We ran DFT (r2SCAN) on rhombohedral Ba$_{2}$Pd$_{6}$GeB (space group #166) and found that its mean Bader charge (Ba) is 1.27 e, its mean Bader charge (Pd) is -0.42 e, its mean Bader charge (Ge) is -0.09 e and its mean Bader charge (B) is 0.05 e.